rVV10 run on H2 Pb1 S1 in Cm, No. 8 (remark: doubtful) finished: lowest optical phonon at the zone centre (negative if imaginary) = -128.2 cm⁻¹